Simulation summary

1. Zr (zirconium) (P6₃/mmc), Mo solute atom at an Zr lattice site near the I2 SF on (0001): r²SCAN (remark: this method missed its lab check; a lower structure may be missing) change in fault energy per 1% of sites, estimated for a dilute random solid solution -13.2 mJ/m²
2. amorphous Ga2O3, Ga atom (neighbours O at 1.85, 1.91 and 1.94 Å; H at 1.58 Å; nearest metal Ga at 2.69 Å; 1.58 Å from the defect) at interstitial H (charge -1; as H on metal; nearest metals Ga at 1.6 Å, Ga at 2.1 Å, Ga at 2.8 Å, Ga at 2.8 Å and Ga at 3.5 Å): LAK ΔSCF on r2SCAN geometries (remark: not checked against measurements; a learned potential made the glass; usually not the lowest form at this charge; without the cell's charged background, about 0.2 eV higher per unit of positive charge) Ga 2p core-level binding energy shift relative to the Ga average in the defect-free film -0.08 eV
3. ZrN (zirconium mononitride) (Fm3̄m), neutral vacant zirconium site: RPBE on r2SCAN geometries (remark: not checked against measurements) E_form vs. elemental bulk Zr 2.42 eV
4. a-Hf₀.₅Zr₀.₅O₂ overlayer on an a-SiO₂ underlayer, interface ID: 1: r²SCAN (remark: one small model of the interface; the same calculation in HSE06 missed its lab check) valence-band-edge difference, amorphous Hf₀.₅Zr₀.₅O₂ minus amorphous SiO₂ 0.68 eV, conduction band offset, EC(a-SiO₂) − EC(a-Hf₀.₅Zr₀.₅O₂) 1.47 eV
5. a-Al₂O₃ (7.2 OH/nm²), reaction O-H* + GeH4 → O-GeH3* + H2, 1.11 nm² surface unit cell, gas-phase pressure of 10 Pa: transition-state theory on HSE06-D3(BJ)//r2SCAN+rVV10 (remark: r2SCAN+rVV10 missed its lab check on sticking probabilities; a higher saddle may lie on the way; a lower path may exist; includes a surface proton's move; one patch of a glass that a learned potential made; other bonds change too; the slab has a lower form) base-10 logarithm of the per-site net rate in s⁻¹ at 150 °C, assuming no competing reactions -13.8, base-10 logarithm of the per-site net rate in s⁻¹ at 250 °C, assuming no competing reactions -11.1, base-10 logarithm of the per-site net rate in s⁻¹ at 350 °C, assuming no competing reactions -9.2, base-10 logarithm of the per-site net rate in s⁻¹ at 450 °C, assuming no competing reactions -7.8
6. β-Si₃N₄(0001) slab terminated by 6.0 NH₂ and 6.0 NH per square nanometer of surface, C atom (in C7H13N2Zr; bonded to 3 H and N; one of 2 alike) of the adsorbed product of the step N-Zr(C5H5)(NMe2)2* + NH3 → N-Zr(C5H5)(NH2)(NMe2)* + HNMe2 (earlier: ZrCp(NMe2)3 binds at N-H and loses NMe2 as HNMe2), at a coverage of 0.67/nm²: r2SCAN on r2SCAN+rVV10 geometries (remark: the product may have lower forms) atoms-in-molecules (AIM) charge on C in the ground state 0.36 e, net Bader charge of the core-ionized carbon atom, core-hole charge included -0.76 e, extra electrons in the adsorbate's Bader volumes with the core hole relative to the ground state (overestimate of charge transfer) 0.11, initial-state C 1s CLS range over like atoms (max − min) 0.10 eV
7. Pt (platinum) (Fm3̄m), kink in the {100}-microfaceted close-packed step (A step) on the (111) surface, non-reconstructed (15 13 23) vicinal model, 12.5 Å between kinks, 9.1 Å terraces: GGA-PBEsol decrease in kink formation energy upon structural relaxation 86 meV, additional missing neighbours per kink compared with the unkinked step (within 3.32 Å) 1
8. pristine Ru(0001), reaction [C2H5O]* + Ru(chd)(CO)3 → [C2H5O]Ru(chd)(CO)2* + CO (Ru(chd)(CO)3 = tricarbonyl(1,3-cyclohexadiene)ruthenium) at a full inhibitor layer of ethanol (bound by EtOH → C2H5O* + ½ H2; 5.7 per nm²), 1.57 nm² supercell: r2SCAN+rVV10 (remark: not checked against measurements; the top may be a constrained point on the way into the layer) ΔE‡ relative to the separated reactants 1.71 eV
9. Ir(MeCp)(chd) adsorbed on Ir(111), chd: 1,3-cyclohexadiene: detailed balance with unit sticking on optB88-vdW//rev-vdW-DF2 (remark: the same calculation in rev-vdW-DF2 missed its lab check on binding energies) desorption rate constant at 200 °C, log10(k/s⁻¹) 5.0, desorption rate constant at 300 °C, log10(k/s⁻¹) 7.3, desorption rate constant at 400 °C, log10(k/s⁻¹) 8.9
10. second intermediate in the aqueous cleavage of the Si-O bond of Si(OH)2-O in the ring Si(OH)2O(Si(OH)2O)2 (a cluster model of strained SiO2) by acid hydrolysis with H3O⁺, 3 further explicit waters, etchant at 1 mol/L, associative path; at this point: adduct: B3LYP-D4/C-PCM silicon–oxygen separation along the bond to the leaving group 1.959 angstrom
11. AlN(0001) with NH₂ on three of every four top Al atoms and NH₃ on the fourth, with adsorbed SiH₄, coverage 1.00 × 10¹⁴ cm⁻², molecular state: RPA@PBEsol//r2SCAN+rVV10 (remark: not checked against measurements; the slab has an unscreened polarization field) Ead (negative values indicate attraction to the surface) -0.14 eV
12. reduced-density amorphous InGaZnO₄ (ρ = 4.75 g cm⁻³), O atom (bonded to 1 Ga and 2 Zn; to 1 In, 1 Ga and 1 Zn without the defect; 2.35 Å from the defect) at an O vacancy (charge +2; the missing O was bonded to 2 In and 2 Zn; nearest metals Zn at 1.9 Å, Zn at 2.3 Å, In at 2.3 Å, In at 3.0 Å and Zn at 3.3 Å): r²SCAN (remark: not checked against measurements; a learned potential made the glass; the structure isn't a minimum in HSE06; includes a lasting rearrangement of the glass; without the cell's charged background, about 0.2 eV higher per unit of positive charge; with the core hole its sign may differ) initial-state O 1s binding energy relative to the average for oxygen in the defect-free film -0.23 eV, initial-state ΔBE(O 1s) vs. the same atom without the defect 0.10 eV
13. amorphous In-Ga-Zn oxide (In:Ga:Zn = 1:1:4), O atom (of a hydroxyl; neighbours Zn at 2.01 Å (which has 4 O), Zn at 2.09 Å (5 O), In at 2.21 Å (6 O); H at 0.974 Å; 0.97 Å from the defect) at interstitial H (charge +1; as a hydroxyl; nearest metals Zn at 2.3 Å, Zn at 2.5 Å, Zn at 2.5 Å, In at 2.6 Å and Ga at 2.7 Å): r²SCAN (remark: such values missed their lab check; a learned potential made the glass) ¹⁷O NMR quadrupolar coupling parameter C_Q -4.72 MHz, asymmetry ηQ of the quadrupole coupling tensor 0.43
14. gas-phase reaction SiMe4 + NH3 → SiMe3(NH2) + CH4: ωB97M-V//PBE0-D3(BJ) (remark: not checked against measurements; the barrier from the reactants' complex may be much higher) apparent enthalpy barrier of the single step at 298 K, relative to infinitely separated reactants 217.8 kJ mol⁻¹, ΔG‡ (298 K, 1 bar), one step, relative to separated reactants 254 kJ mol⁻¹, ΔG‡ (500 K, 1 bar), one step, relative to separated reactants 280 kJ mol⁻¹, ΔG‡ (700 K, 1 bar), one step, relative to separated reactants 307 kJ mol⁻¹
15. Na₂Tl (C222₁), r2SCAN-optimized geometry with lattice parameters a < c < b: HSE06 + Boltzmann transport with a constant mean free path (remark: the same calculation in r2SCAN missed its lab check; its Fermi surface is small, so slight doping could change this greatly) ordinary Hall coefficient R0 at 295 K in a weak field parallel to a (negative for electron-like carriers) 1.95 ×10⁻¹⁰ m³/C, ordinary RH at 295 K (H ∥ b, low-field limit, negative if electron-like) -115 ×10⁻¹⁰ m³/C, weak-field ordinary Hall constant at 295 K for a c-axis field (positive if hole-like) -137 ×10⁻¹⁰ m³/C, direction-averaged initial slope dρ_H/dB of the ordinary Hall resistivity at 295 K (negative if electron-like) -83.4 ×10⁻¹⁰ m³/C
16. SiO₂(101) surface (α-cristobalite) bearing 4.9 OH/nm² as single silanols, reaction O-Hf(C5H5)(NMe2)2* + HCOOH → O-Hf(C5H5)(NMe2)(O2CH)* + HNMe2 (co-reactant's ligand exchange; following O-H* + HfCp(NMe2)3 → O-Hf(C5H5)(NMe2)2* + HNMe2; the grafted Hf is bonded to one O of the surface), 1.63 nm² surface cell: r2SCAN+rVV10 (remark: this method missed its lab check on barriers) surface reaction barrier from the adsorbed reactant, E_act 0.06 eV, ΔETS with reactants at infinite separation as reference -0.39 eV, ΔE‡_rev (adsorbed products) 1.04 eV, overall activation energy, largest rise from any state to a later one, with desorption included 0.65 eV
17. gaseous Zn(OMe), name: methoxozinc: ωB97M-V//ωB97X-D3(BJ) (remark: the ion is at best metastable) cation relaxation energy (E_relaxed − E_neutral geometry) -0.09 eV
18. a single Rh adatom on Rh(100): transition-state theory on RPBE with r2SCAN+rVV10's prefactor (remark: the same calculation in r2SCAN+rVV10 missed its lab check on barriers) per-path rate constant for hopping in the lowest-barrier direction at 25 °C 0.0081 s⁻¹, per-path rate constant for hopping in the lowest-barrier direction at 100 °C 6.7 s⁻¹, per-path rate constant for hopping in the lowest-barrier direction at 250 °C 14000 s⁻¹, per-path rate constant for hopping in the lowest-barrier direction at 400 °C 990000 s⁻¹
19. Pd5AgP (P4/mmm), r2SCAN structure: HSE06 + Boltzmann transport with a constant relaxation time (remark: the same calculation in r2SCAN missed its lab check on Hall coefficients for a constant mean free path) ordinary Hall coefficient R0 at 295 K in a weak field parallel to a (negative for electron-like carriers) -1.80 ×10⁻¹⁰ m³/C, weak-field ordinary Hall constant at 295 K for a c-axis field (positive if hole-like) -1.33 ×10⁻¹⁰ m³/C, direction-averaged initial slope dρ_H/dB of the ordinary Hall resistivity at 295 K (negative if electron-like) -1.64 ×10⁻¹⁰ m³/C
20. an isolated pair of neutral Cr and La atoms, lowest electronic state found, spin-unrestricted: scalar-relativistic r2SCAN Nα − Nβ at R = 0.8 Å 1, Nα − Nβ at R = 0.9 Å 1, Nα − Nβ at R = 1 Å 1, Nα − Nβ at R = 1.1 Å 1, Nα − Nβ at R = 1.2 Å 1, Nα − Nβ at R = 1.3 Å 1
21. fluorite-type nickel disilicide, crystal structure from r2SCAN: PBEsol + Boltzmann transport with a constant mean free path (remark: the same calculation in r2SCAN missed its lab check; the mean Hall coefficient's sign depends on the scattering that is assumed) 295 K ordinary Hall coeff. (low field, − for electrons, + for holes) -0.661 ×10⁻¹⁰ m³/C
22. dissociation of SiH₂N(C(CH₃)(NCH(CH₃)₂))(CH(CH₃)₂)* into SiHN(C(CH₃)(NCH(CH₃)₂))(CH(CH₃)₂)* and H* on Ni-terminated δ-Ni₂Si(100) (b < a < c setting): r2SCAN+rVV10//rev-vdW-DF2 (remark: the same calculation in rev-vdW-DF2 missed its lab check) forward activation barrier from the adsorbed reactant 0.32 eV
23. wurtzite AlN with Gd on 25% of the cation sites, stress-free, one quasi-random Al36Gd12N48 cell, lowest unconstrained path found for polarization reversal in 48 formula units: GGA-PBEsol (remark: not checked against measurements) ferroelectric switching barrier 58.6 meV per formula unit
24. pristine anatase TiO₂(101), etch step PF3(g) → F (on 1 Ti) + PF2 (on 1 O and 1 Ti) (PF3 breaking its P-F bond), 1.16 nm² surface cell: r2SCAN+rVV10 vibrational zero-point correction to ΔE‡ with respect to the pre-reaction adsorption complex -0.01 eV, zero-point energy correction to the TS energy with respect to the isolated reactants 0.00 eV, ΔE_ZPE of adsorption into the pre-reaction state 0.01 eV, ZPE correction to ΔE_rxn (product relative to separated reactants) 0.02 eV
25. gaseous InMe(OtBu), name: (tert-butoxo)(methyl)indium: PBE0-D3(BJ)//ωB97X-D3(BJ) (remark: not checked against measurements) vertical ionisation energy (VIE) 7.21 eV, adiabatic ionization potential 6.30 eV, vertical electron affinity (VEA) 1.25 eV, adiabatic electron affinity EA_ad 1.66 eV, vertical detachment energy of the anion 1.84 eV
26. hexagonal lanthanum(III) oxide, germanium substituting for lanthanum, charge state -1: r²SCAN (remark: such values missed their lab check) initial-state EB(defective) − EB(pristine) for O 1s, averaged over 2 atoms 1.9 Å from the defect center 0.43 eV, initial-state chemical shift of the oxygen 1s binding energy for one atom 2.1 Å from the centre of the defect, referenced to the perfect lattice 0.42 eV, initial-state O 1s BE shift vs. pristine bulk (one atom at 3.2 Å from the defect center, lower-valued of 2 distinct environments there) -0.45 eV, mean O 1s BE shift vs. defect-free bulk in the initial-state approximation (2 atoms 3.2 Å from the defect centre, higher-valued of 2 groups at this distance) -0.34 eV, initial-state chemical shift of the oxygen 1s binding energy for one atom 3.4 Å from the centre of the defect, referenced to the perfect lattice -0.10 eV, initial-state chemical shift of the oxygen 1s binding energy for one atom 3.8 Å from the centre of the defect, referenced to the perfect lattice -0.40 eV
27. lanthanum-doped AlN, hexagonal BN-like polymorph with planarity enforced, 8.33% cation-site doping, fully relaxed Al₄₄La₄N₄₈ supercell, one special quasi-random structure: r2SCAN+rVV10 (remark: not checked against measurements) lattice constant a 3.366 angstrom, unit-cell parameter c 4.331 angstrom
28. 2H-molybdenum(IV) sulfide (P6₃/mmc), pair made of carbon substituting for sulfur and hydrogen at an interstitial site, 2H polytype, at the measured lattice, charge -1, C3v symmetry, local vibrational mode: the 2nd highest of 5, a bend or wag of H across its bond to C, 2-fold degenerate: r²SCAN Δω_harm (¹²C→¹³C at defect C) -3.5 cm⁻¹
29. the reaction Mo((CH3)3CN)2Cl2* + AlH3* → Mo((CH3)3CN)2Cl* + AlH3Cl* on Mo(110): harmonic transition-state theory on optB88-vdW//rev-vdW-DF2 (remark: the same calculation in rev-vdW-DF2 missed its lab check on barriers; a lower path, on which other bonds change too, may exist; the barrier may be far too high, as the path may not begin at the reactant's lowest pose) log10 of the forward rate constant in s⁻¹ at 200 °C, per site at unit coverages 3.5, log10 of the forward rate constant in s⁻¹ at 300 °C, per site at unit coverages 4.9, log10 of the forward rate constant in s⁻¹ at 400 °C, per site at unit coverages 5.9
30. Si (elemental silicon), pair made of a gallium substitutional and an indium substitutional, lowest-energy structure taken separately for each charge: r²SCAN lowest eigenvalue of the elastic dipole tensor in charge state 0 (positive for lattice expansion) -0.1 eV, intermediate eigenvalue of the elastic dipole tensor in charge state 0 (positive for lattice expansion) 13.7 eV, largest eigenvalue of the defect force-dipole tensor at charge 0 (positive when the defect expands the lattice) 13.7 eV
31. pristine W(110), reaction C5H7O2* + NH3 → Hacac + NH2* at a full inhibitor layer of acetylacetone (enol) (bound by Hacac → C5H7O2* + ½ H2; 2.7 per nm²), 1.48 nm² surface unit cell, gas-phase pressure of 10 Pa: transition-state theory on optB88-vdW//r2SCAN+rVV10 (remark: r2SCAN+rVV10 missed its lab check on layers' densities and losses; the loss may only thin the layer) base-10 logarithm of the per-site net rate in s⁻¹ at 150 °C, assuming no competing reactions -12.6, base-10 logarithm of the per-site net rate in s⁻¹ at 250 °C, assuming no competing reactions -8.7, base-10 logarithm of the per-site net rate in s⁻¹ at 350 °C, assuming no competing reactions -6.0, base-10 logarithm of the per-site net rate in s⁻¹ at 450 °C, assuming no competing reactions -4.2
32. isolated neutral O–Ga diatomic system, pair potential normalized to the Coulomb repulsion of the bare nuclei, lowest electronic state obtained: scalar-relativistic r2SCAN (remark: not checked against measurements) φ(r = 0.9 Å) 0.0139, φ(r = 1 Å) 0.00860, φ(r = 1.1 Å) 0.00475, φ(r = 1.2 Å) 0.00207, φ(r = 1.3 Å) 0.000281, φ(r = 1.4 Å) -0.000867